Computed values

When CoCu in R-3m is calculated with GGA-PBEsol, the electronic DOS in a window of about ±0.2 eV centered on the Fermi energy is 0.618 states/eV per atom, the mean Fermi speed is 4.390 10⁵ m/s, the spin polarization P close to the Fermi level is -47.15 %, the VRH shear modulus G is 88.71 GPa, the E_VRH is 232.2 GPa and the C11 is 372.6 GPa.
When Va_Al^0 (site 3 of 3) in ordered CuGa0.5Al1.5 in P-4m2, No. 115 (48-atom cell, from the pure elements) is calculated with HSE (remark: doubtful: it includes the strain energy of another functional's geometry), the formation energy is 2.0 eV.
We ran GGA-PBEsol on Ta4GaTe2Se2S4 in Imm2, No. 44 and found that its formation energy from the elements is -0.8 eV atom⁻¹.
When Zn2Cd2SSeTe2 in P-4, No. 81 is calculated with MN15, the calculated bandgap energy is 2.8 eV.
We ran HSE on Sb_Ni in L12 Ni3Ge (16.7% Sb) and found that its electronic DOS in a window of about ±0.4 eV centered on the Fermi energy is 0.397 states/eV per atom.
We ran r²SCAN on Ba_La in CaLa2CoBi in P2/m, No. 10 (1 in 12) and found that its electronic DOS in a window of about ±0.4 eV centered on the Fermi energy is 0.529 states/eV per atom.
When Va_O^0 (site 8 of 10) in ordered Ta1.5Nb0.5O5 in P1, No. 1 (28-atom cell, from the pure elements) is calculated with SevenNet-l3i5+D3(BJ) (machine-learned potential), the formation energy is 6.1 eV.
When Zr3Co4Ge4 in Immm, No. 71 is calculated with GGA-PBEsol, the transverse wave speed c_T in a polycrystalline solid is 3.376 km/s and the θ_D from elastic constants is 458.9 K.
We ran GGA-PBEsol on Va_Al^0 in Sc2IrAl in Fm-3m, No. 225 (32-atom cell) and found that its electronic DOS in a window of about ±0.4 eV centered on the Fermi energy is 0.475 states/eV per atom.
When Pt_Ir in IrAl3 in P42/mnm, No. 136 (1 in 8) is calculated with optB88-vdW (remark: doubtful: it includes the strain energy of another functional's geometry), the ΔE_sub is 0.5 eV.
We ran HSE12s on V2Ni13 in P-1, No. 2 and found that its electronic DOS in a window of about ±0.4 eV centered on the Fermi energy is 0.711 states/eV per atom.
We ran HISS on Mn substituting for Au in NbAu2 in P6/mmm (1 in 18) (remark: doubtful) and found that its total spin magnetic moment of the cell is 3.038 Bohr magnetons.